Calculated properties

Calculations on the reaction Ir(cyclo[CH2CHCHCHCHCH])(EtCp)* → Ir(EtCp)* + cyclo[CH2CHCHCHCHCH]* on Ir(211) with rev-vdW-DF2 (remark: close to its periodic image, so may depend on the cell's size; an earlier saddle may be higher) yield a d_TS(Ir-C), breaking bond of 3.23 angstrom, a transition-state imaginary-mode wavenumber with immobile slab atoms, sign dropped of 107 cm^-1, a transition-state net Bader charge of the adsorbate of -0.13 e and a zero-point vibrational energy correction to the forward reaction barrier of -0.01 eV.